Simulation summary

r2SCAN+rVV10 run on bare NiSi (010) substrate (Pnma axes, b < a, c), P atom (bonded to 3 Cl, and to 2 Si of the surface) of intact adsorbed PCl3, surface concentration Γ = 0.89 nm⁻² (remark: the thin slab distorts; the surface is metastable, as it has a lower form; at best metastable, as a reacted form is lower) finished: shortest bond length P-Cl = 2.08 Å, longest bond length P-Cl = 2.39 Å, shortest bond length P-Si (to the surface) = 2.39 Å, longest bond length P-Si (to the surface) = 2.56 Å, height above the adsorbate-free surface's top heavy atom = 1.8 Å